Calculated properties

GeSi3O8 (space group C2), Al substituting for Si (site 1 of 2), 1 in 6; revTPSS; net magnetic moment of the simulation cell (spin only) 1 μB; largest atomic spin magnetic moment 0.153 μB
Si6CGe5 (space group Cm, no. 8); DFT-PBEsol; calculated energy gap 0.00 eV
BaMg14Ga (space group Amm2, no. 38), Ag on the Mg site (site 1 of 7), 1 in 28; DFT (LDA); unit-cell parameter a 10.09 angstrom; cell parameter along the b axis 6.198 angstrom; cell parameter along the c axis 11.80 angstrom; doped-site bond distance d_avg, averaged over the 12 nearest neighbours 3.121 angstrom; relative variation of the volume per atom -0.754 %
TaW3Se8 (space group Pmm2, no. 25); GFN1-xTB (tight binding); K0 56 GPa
Ga2AlBN2As2 (space group Pm, no. 6); DFT-PBEsol; near-Fermi-level density of states (DOS, window half-width ≈ 0.4 eV) 0.101 states/eV per atom; mixing enthalpy with respect to P3m1 GaAlNAs and P3m1 GaBNAs 46.41 meV/atom
Ag2PdH2 (space group I4/mmm); DFT-PBE (remark: doubtful: it relaxed to a cell whose proportions differ from the given one's by over 8%); near-Fermi-level density of states (DOS, window half-width ≈ 0.4 eV) 0.166 states/eV per atom
GeSi3C4 (space group Cm), (010) surface, 7.1 Å film; DFT-PBE; electron affinity (EA) 4.63 eV
(1 1 0) Li2AgPd surface (space group Fm-3m, no. 225), 6.3 Å film; DFT-PBE (remark: doubtful); near-Fermi-level density of states (DOS, window half-width ≈ 0.2 eV) 0.290 states/eV per atom
Mg3Sn (space group Cmmm); PET-OMat-S (machine-learned potential); formation energy -0.08 eV/atom
germanium monosulfide, 2D sheet; DFT-PBEsol; VBM depth below vacuum 5.16 eV
t-tellurium, substitutional Bi atom, under +1.6% of biaxial strain in the (0001) plane, 3.7% Bi; rev-vdW-DF2; calculated energy separation between the highest filled and lowest empty states 0.000 eV
Sn2GeSiO8 (space group C2/m, no. 12), neutral Ge-on-Sn antisite, 36-atom cell; HSE06@PBE; calculated widest band gap in the vicinity of the Fermi level 3.392 eV; calculated energy separation between the highest filled and lowest empty states 3.392 eV
Hf2TiSnS8 (space group Cm, no. 8), 2D sheet, 2 layers; DFT (LDA) (remark: doubtful); electron affinity (EA) 5.94 eV
ordered Sn0.75Ge0.25Se2 (space group P-3m1, no. 164); HSEsol; calculated minimum direct band gap 0.918 eV
(1 1 0) Cs2YAgF6 surface (space group Fm-3m, no. 225), 10.0 Å film; DFT-PBE; electron affinity (EA) 3.28 eV
antimony telluride (space group R-3m, no. 166), 2D sheet, 2 layers; LAK; VBM depth below vacuum 4.47 eV